DFT results

(Sc, Ta) co-doped anatase TiO$_2$ (1 Sc_Ti + 1 Ta_Ti in 16 f.u.), lowest arrangement found, stress-free, space group Pmm2, the ideal anatase cell's axes a ≤ b by DFT-PBEsol (remark: not checked against measurements; includes local shifts around the defects) -> average a-axis polar displacement of titanium atoms 0.000 Å, average polar displacement of Ti along b 0.000 Å, mean polar off-centring of titanium along the c axis 0.001 Å, ionic polarization P$_{ion}$ (nominal charges) 0.3 μC cm⁻²
gaseous Zr2(dmap)2(OiPr)6, from the crystal with space group P-1, 2 formula units per primitive cell, an ordered model of a disordered crystal by rev-vdW-DF2 -> electric dipole moment 4.36 D, average Zr–O bond length 2.115 Å, average Zr–N bond length 2.532 Å, mean bridged Zr-Zr distance 3.298 Å